- C5H14N2O7Se2V in P21: r2SCAN+rVV10 C 2p orbital occupancy per atom 2.7, occupied C 2p band center relative to the valence band maximum -6.78 eV, O 2p orbital occupancy per atom 4.7, occupied O 2p band center relative to the valence band maximum -4.22 eV, Se 4p orbital occupancy per atom 2.0, occupied Se 4p band center relative to the valence band maximum -6.44 eV
- intermetallic Zr12In3Bi in Pmmm: DFT-r2SCAN Bi 6s orbital occupancy per atom 1.6, normalized first moment of the occupied Bi 6s projected density of states about EF -11.91 eV, Bi 6p orbital occupancy per atom 3.6, normalized first moment of the occupied Bi 6p projected density of states about EF -3.78 eV
- Rb5SiO4(OH) in C2/m: DFT-r2SCAN O 2p orbital occupancy per atom 5.3, occupied O 2p band center relative to the valence band maximum -1.55 eV
- cobalt manganese telluride Co2MnTe3 in P21/m: r2SCAN+rVV10 Co 3d orbital occupancy per atom 7.9, normalized first moment of the occupied Co 3d projected density of states about EF -2.14 eV, Mn 3d orbital occupancy per atom 5.6, normalized first moment of the occupied Mn 3d projected density of states about EF -3.09 eV, Te 5s orbital occupancy per atom 1.9, normalized first moment of the occupied Te 5s projected density of states about EF -11.52 eV
- PdAm(IO3)4 in P1: DFT-r2SCAN Pd 4d orbital occupancy per atom 8.8, occupied Pd 4d band center relative to the valence band maximum -1.74 eV, Am 6d orbital occupancy per atom 1.0, occupied Am 6d band center relative to the valence band maximum -5.62 eV, Am 5f orbital occupancy per atom 6.3, occupied Am 5f band center relative to the valence band maximum -0.88 eV
- NdCuSi in P63/mmc: DFT-r2SCAN Nd 5d orbital occupancy per atom 2.1, normalized first moment of the occupied Nd 5d projected density of states about EF -2.45 eV, Cu 3d orbital occupancy per atom 9.7, normalized first moment of the occupied Cu 3d projected density of states about EF -3.40 eV, Si 3p orbital occupancy per atom 3.4, normalized first moment of the occupied Si 3p projected density of states about EF -2.27 eV
- intermetallic V2RhPt8 in C2/m: DFT-r2SCAN V 3d orbital occupancy per atom 3.8, normalized first moment of the occupied V 3d projected density of states about EF -2.43 eV, Rh 4d orbital occupancy per atom 8.3, normalized first moment of the occupied Rh 4d projected density of states about EF -2.44 eV, Pt 5d orbital occupancy per atom 8.9, normalized first moment of the occupied Pt 5d projected density of states about EF -3.79 eV
- Heusler Co2MnSb in Fm-3m: DFT-r2SCAN Sb 5p orbital occupancy per atom 3.8, normalized first moment of the occupied Sb 5p projected density of states about EF -5.29 eV
- intermetallic Zr4MoRu3 in P4/mmm: DFT-r2SCAN Zr 4d orbital occupancy per atom 2.9, normalized first moment of the occupied Zr 4d projected density of states about EF -2.39 eV, Mo 4d orbital occupancy per atom 5.4, normalized first moment of the occupied Mo 4d projected density of states about EF -1.52 eV, Ru 4d orbital occupancy per atom 7.4, normalized first moment of the occupied Ru 4d projected density of states about EF -2.49 eV
- CsKTl2F4 in P2/m: DFT-r2SCAN Tl 6p orbital occupancy per atom 0.5, occupied Tl 6p band center relative to the valence band maximum -2.93 eV, F 2p orbital occupancy per atom 5.7, occupied F 2p band center relative to the valence band maximum -2.25 eV
- ZrRu4Ga3 in R-3m: DFT-r2SCAN Ga 4p orbital occupancy per atom 2.1, normalized first moment of the occupied Ga 4p projected density of states about EF -3.51 eV
- intermetallic Y3NiHg2In3 in P-62m: DFT-r2SCAN In 5s orbital occupancy per atom 1.2, normalized first moment of the occupied In 5s projected density of states about EF -5.93 eV, In 5p orbital occupancy per atom 2.6, normalized first moment of the occupied In 5p projected density of states about EF -2.66 eV
- YScAgAu in P4mm: DFT-r2SCAN Y 4d orbital occupancy per atom 2.2, normalized first moment of the occupied Y 4d projected density of states about EF -2.19 eV, Sc 3d orbital occupancy per atom 1.8, normalized first moment of the occupied Sc 3d projected density of states about EF -2.09 eV, Ag 4d orbital occupancy per atom 9.7, normalized first moment of the occupied Ag 4d projected density of states about EF -5.23 eV
- AgMo2SbO8 in I-4: DFT-r2SCAN Sb 5p orbital occupancy per atom 1.2, occupied Sb 5p band center relative to the valence band maximum -5.15 eV, O 2p orbital occupancy per atom 4.8, occupied O 2p band center relative to the valence band maximum -3.44 eV
- C13H16N4O4S in P-1: r2SCAN+rVV10 C 2p orbital occupancy per atom 2.7, occupied C 2p band center relative to the valence band maximum -5.32 eV, H 1s orbital occupancy per atom 0.6, occupied H 1s band center relative to the valence band maximum -6.15 eV, O 2p orbital occupancy per atom 4.6, occupied O 2p band center relative to the valence band maximum -4.02 eV
- C2HO2Cl3 in P21/c: r2SCAN+rVV10 Cl 3p orbital occupancy per atom 5.0, occupied Cl 3p band center relative to the valence band maximum -1.68 eV
- La5IrSi2 in Pnma: DFT-r2SCAN La 5d orbital occupancy per atom 2.1, normalized first moment of the occupied La 5d projected density of states about EF -1.86 eV, La 4f orbital occupancy per atom 0.2, normalized first moment of the occupied La 4f projected density of states about EF -1.62 eV, Ir 5d orbital occupancy per atom 7.9, normalized first moment of the occupied Ir 5d projected density of states about EF -2.93 eV
- SrCaZnSbAs in Cmc21: r2SCAN+rVV10 Zn 3d orbital occupancy per atom 10, occupied Zn 3d band center relative to the valence band maximum -7.39 eV, Sb 5s orbital occupancy per atom 1.8, occupied Sb 5s band center relative to the valence band maximum -9.20 eV, Sb 5p orbital occupancy per atom 4.8, occupied Sb 5p band center relative to the valence band maximum -2.06 eV
- intermetallic PdGaAl in I4mm: DFT-r2SCAN Al 3p orbital occupancy per atom 2.0, normalized first moment of the occupied Al 3p projected density of states about EF -4.86 eV
- francium lithium magnesium selenide FrLiMgSe2 in I-4m2: r2SCAN+rVV10 Se 4p orbital occupancy per atom 5.4, occupied Se 4p band center relative to the valence band maximum -1.09 eV
- barium manganese tungsten oxide Ba3Mn2WO9 in P-3m1: r2SCAN+U O 2p orbital occupancy per atom 5.1, normalized first moment of the occupied O 2p projected density of states about EF -3.28 eV
- intermetallic Hf2VCo3 in R-3m: DFT-r2SCAN Hf 5d orbital occupancy per atom 3.2, normalized first moment of the occupied Hf 5d projected density of states about EF -2.59 eV, V 3d orbital occupancy per atom 4.0, normalized first moment of the occupied V 3d projected density of states about EF -2.27 eV, Co 3d orbital occupancy per atom 7.9, normalized first moment of the occupied Co 3d projected density of states about EF -2.15 eV
- rubidium uranyl nitrate in R-3c: DFT-r2SCAN N 2p orbital occupancy per atom 1.8, occupied N 2p band center relative to the valence band maximum -7.22 eV, O 2p orbital occupancy per atom 4.4, occupied O 2p band center relative to the valence band maximum -2.45 eV
- Rb5Nb3OF18 in I4cm: DFT-r2SCAN F 2p orbital occupancy per atom 5.6, occupied F 2p band center relative to the valence band maximum -1.73 eV
- Na3NpSn2Se6 in C2/m: r2SCAN+rVV10 Np 6d orbital occupancy per atom 2.4, Np 5f orbital occupancy per atom 3.9, normalized first moment of the occupied Np 5f projected density of states about EF -1.35 eV, Sn 5s orbital occupancy per atom 1.8, normalized first moment of the occupied Sn 5s projected density of states about EF -5.70 eV, Sn 5p orbital occupancy per atom 1.7
- lanthanum titanium nitride La2TiN3 in C2/c: DFT-r2SCAN La 5d orbital occupancy per atom 1.5, normalized first moment of the occupied La 5d projected density of states about EF -3.34 eV, La 4f orbital occupancy per atom 0.2, normalized first moment of the occupied La 4f projected density of states about EF -3.08 eV, Ti 3d orbital occupancy per atom 2.3, normalized first moment of the occupied Ti 3d projected density of states about EF -3.97 eV
- lanthanum cobalt nickel silicide La2CoNi3Si4 in P-4m2: DFT-r2SCAN La 5d orbital occupancy per atom 2.4, normalized first moment of the occupied La 5d projected density of states about EF -2.81 eV, La 4f orbital occupancy per atom 0.2, normalized first moment of the occupied La 4f projected density of states about EF -2.12 eV, Co 3d orbital occupancy per atom 7.9, normalized first moment of the occupied Co 3d projected density of states about EF -2.15 eV
- Y2FeIn3 in P63/mmc: DFT-r2SCAN Y 4d orbital occupancy per atom 2.1, normalized first moment of the occupied Y 4d projected density of states about EF -1.78 eV, Fe 3d orbital occupancy per atom 6.6, normalized first moment of the occupied Fe 3d projected density of states about EF -2.79 eV, In 5s orbital occupancy per atom 1.1, normalized first moment of the occupied In 5s projected density of states about EF -6.09 eV
- Y3BiO7 in P-1: DFT-r2SCAN O 2p orbital occupancy per atom 4.9, occupied O 2p band center relative to the valence band maximum -1.80 eV
- C13H11FO4 in P-1: r2SCAN+rVV10 F 2p orbital occupancy per atom 5.3, occupied F 2p band center relative to the valence band maximum -5.52 eV
- Mg4Te3Se in P-4m2: r2SCAN+rVV10 Te 5s orbital occupancy per atom 1.9, occupied Te 5s band center relative to the valence band maximum -9.85 eV, Te 5p orbital occupancy per atom 5.3, occupied Te 5p band center relative to the valence band maximum -1.35 eV, Se 4p orbital occupancy per atom 5.4, occupied Se 4p band center relative to the valence band maximum -1.94 eV
- intermetallic AgIn2Al in R3m: DFT-r2SCAN Al 3p orbital occupancy per atom 2.1, normalized first moment of the occupied Al 3p projected density of states about EF -3.72 eV